Calculated properties

pristine Cu(111), reaction Ru(EtCp)2 → Ru(EtCp)* + EtCp* (Ru(EtCp)2 = bis(ethylcyclopentadienyl)ruthenium) at a full inhibitor layer of butyltrihydroxysilane (bound by Si(nBu)(OH)3 → SiC4H11O3* + ½ H2; 5.4 per nm²), 1.48 nm² of surface per supercell / r2SCAN+rVV10 (remark: not checked against measurements; a surface atom is drawn up, over an unknown barrier; from a constrained structure, not a true saddle; the reference layer relaxed to a lower form) / TS energy relative to separated reactants: 4.28 eV / surface reaction barrier starting from the adsorbed state: 4.82 eV
pristine Mo(110), reaction MoO2Cl2 → MoO2Cl* + Cl* at a full inhibitor layer of CF3C2H4SH (bound by CF3C2H4SH → C3H4SF3* + ½ H2; 5.9 per nm²), 1.54 nm² of surface per supercell / r2SCAN+rVV10 (remark: not checked against measurements; from a constrained structure, not a true saddle; the inhibitors move aside, over an unknown barrier; the top may be a constrained point on the way into the layer) / TS energy relative to separated reactants: 2.65 eV
pristine Ru(0001), reaction Ru(tmm)(CO)3 → Ru(tmm)(CO)2* + CO* (Ru(tmm)(CO)3 = tricarbonyl(trimethylenemethane)ruthenium) at a full inhibitor layer of phenol (bound by phenol → C6H5O* + ½ H2; 2.5 per nm²), 1.57 nm² supercell, gas pressure 10 Pa / transition-state theory on rev-vdW-DF2//r2SCAN+rVV10 (remark: not checked against measurements; from a constrained structure, not a true saddle; the inhibitors move aside, over an unknown barrier; the top may be a constrained point on the way into the layer; with estimated vibrations) / Arrhenius activation energy for reaction from the adsorbed state (250 °C): 1.53 eV / common logarithm of the forward reaction rate coefficient (per second, from the adsorbed state) at 250 °C: -2.7 / base-10 logarithm of the reverse rate coefficient in s⁻¹ at 250 °C: 1.6 / base-10 logarithm of the per-site forward rate in s⁻¹ at 250 °C, assuming no reverse reaction: -12.3
amorphous HfO2 with 6.7 OH per nm², reaction Hf(NEtMe)4 → HfC12H32N4(H)* (in which the surface's O-H bond parts, with what it took from the surface in brackets; Hf(NEtMe)4 = tetrakis(ethylmethylamido)hafnium) at a full inhibitor layer of trimethoxy(propyl)silane (bound by Si(nPr)(OMe)3 + H* → SiC5H13O2* + CH4O; 2.5 per nm²), less one molecule per cell,, 1.19 nm² cell, gas at 10 Pa / transition-state theory on rev-vdW-DF2//r2SCAN+rVV10 (remark: not checked against measurements; one patch of a glass that a learned potential made; with estimated vibrations) / base-10 logarithm of the reverse rate coefficient in s⁻¹ at 250 °C: 11.7
pristine W(110), reaction Mo(cht)(CO)3 → C10H7MoO3* + H* (by C-H scission; Mo(cht)(CO)3 = tricarbonyl(cycloheptatriene)molybdenum) at a full inhibitor layer of butanethiol (bound by BuSH → C4H9S* + ½ H2; 6.1 per nm²), 1.48 nm² supercell, gas pressure 10 Pa / transition-state theory on optB88-vdW//r2SCAN+rVV10 (remark: not checked against measurements; from a constrained structure, not a true saddle; the inhibitors move aside, over an unknown barrier; with estimated vibrations) / log10 of the fraction of impinging molecules that react at 250 °C: -76.4
(101) face of α-cristobalite (SiO2) bearing 4.9 NH2 groups per square nanometer, MoOCl4 adsorbed, 1.63 nm² supercell, gas pressure 10 Pa / transition-state theory on rev-vdW-DF2//r2SCAN+rVV10 (remark: not checked against measurements; the slab has a lower form; the surface is metastable, as it has a lower form) / log10 of the fractional coverage of physisorbed or chemisorbed intact molecules in equilibrium with the gas at 250 °C, not counting reactions: -4.2
clean TiN (100) facet, reaction Mo(CO)6 → Mo(CO)5* + CO* at a full inhibitor layer of pivalic acid (bound by tBuCOOH → C5H9O2* + ½ H2; 3.9 per nm²), 1.78 nm² of surface per supercell / optB88-vdW//r2SCAN+rVV10 (remark: not checked against measurements; from a constrained structure, not a true saddle; the reference layer relaxed to a lower form) / TS energy relative to separated reactants: 5.47 eV / ΔETS = ETS(with inhibitor) − ETS(without inhibitor), best site on each surface: 6.29 eV
amorphous MoO3 with 4.1 × 10¹⁴ OH/cm² (model of Mo native oxide), H2O adsorbed on a full inhibitor layer of butanethiol (bound by BuSH + OH* → C4H9S* + H2O; 4.1 per nm²), 1.46 nm² of surface per supercell / r2SCAN+rVV10 (remark: this method missed its lab check on layers' densities and losses; one patch of a glass that a learned potential made) / E_ads of the molecule (negative = bound): -0.67 eV